| compound | symmetry | theory | result |
|---|---|---|---|
| potassium copper gold bromide (K₂CuAuBr₆) | I4/mmm, tetragonal | r2SCAN+rVV10 | ⟨V_Bader⟩(K) 24.5 Å^3; ⟨V_Bader⟩(Cu) 12.2 Å^3; ⟨V_Bader⟩(Au) 19.9 Å^3; ⟨V_Bader⟩(Br) 35.8 Å^3 |
| CuGaGe₁₃Si₁₇ | Pm, monoclinic | DFT-r2SCAN | ⟨V_Bader⟩(Cu) 18.4 Å^3; ⟨V_Bader⟩(Ga) 18.9 Å^3; ⟨V_Bader⟩(Ge) 22.8 Å^3; ⟨V_Bader⟩(Si) 20.0 Å^3 |
| Sr2MnTe3 | Pnma | r2SCAN+rVV10 | ⟨V_Bader⟩(Sr) 20.9 Å^3; ⟨V_Bader⟩(Mn) 15.8 Å^3; ⟨V_Bader⟩(Te) 46.7 Å^3 |
| K₂(HF)₄(HF₂)F | P2₁/c, monoclinic | DFT-r2SCAN | ⟨V_Bader⟩(K) 19.1 Å^3; ⟨V_Bader⟩(H) 0.9 Å^3; ⟨V_Bader⟩(F) 17.3 Å^3 |